Calculated properties

- pristine Rh(111), surface Rh atom (bonded to 9 Rh, and to 2 O of the adsorbate; 0.1 Å above the adsorbate-free surface's top heavy atom; one of 2 alike) beside intact adsorbed RuO4, coverage 1.01 per nm²: RPBE ΔSCF on r²SCAN+rVV10 geometries (remark: its lab check passed, but had no case like this; partly dissociated, with a bond stretched by over 18%; at best metastable, as a reacted form is lower) core-level Rh 3d5/2 binding energy (from the Fermi level, calibrated to one measured line) 307.39 eV, core-level Rh 3d5/2 binding-energy shift (relative to the substrate's own line) 0.17 eV